Computed values

At the r2SCAN level, a (11-24)-oriented surface of Sr3BO3P (space group P63/mmc) (O-terminated, with Sr beneath) shows an empty surface states below conduction bottom of 1.18 eV and a tensile surface stress averaged over directions of -0.2 N/m. According to r2SCAN, a (001)-oriented surface of Ga2SiSe (space group I-42d) (terminated by half a layer of Ga, with SiSe beneath) has an empty surface states below conduction bottom of 0.44 eV and a tensile surface stress averaged over directions of 0.2 N/m. At the r2SCAN level, a (001)-oriented surface of chalcopyrite BeGeP2 (terminated by half a layer of P, with BeGe beneath) shows an empty surface states below conduction bottom of 0.44 eV and a tensile surface stress averaged over directions of 1.0 N/m. According to r2SCAN, a (001)-oriented surface of Mg2OS (space group Pmmn) (MgS-terminated, with O beneath) has an empty surface states below conduction bottom of 0.54 eV and a tensile surface stress averaged over directions of 2.4 N/m.